{"formula": "LiZrRuP", "sg": "F-43m", "xc": "SevenNet-0+D3(BJ) (machine-learned potential)", "lowest ω_opt(Γ) (< 0 if imaginary) [1/cm]": 115.0}
{"formula": "MnCo₄Pd", "sg": "P2/m", "xc": "r²SCAN", "magnetic moment per atom [μ_B/atom]": 1.93}
{"formula": "FrRbK2OCl2", "sg": "I4mm", "xc": "r²SCAN", "remark": "doubtful", "hole effective mass (harmonic mean over directions) [m_e]": 1.690}
{"formula": "Ba6MgZnO8", "sg": "R32", "xc": "r²SCAN+D4", "remark": "doubtful", "hole effective mass (harmonic mean over directions) [m_e]": 1.140}